Computed values

DFT-PBE run on Cu2GeSe4(101) (I-42m), 14.3 Å film finished: theoretical bandgap energy = 0.00 eV
DFT-PBE run on Al2GaCo2 (P3m1) finished: theoretical bandgap energy = 0.00 eV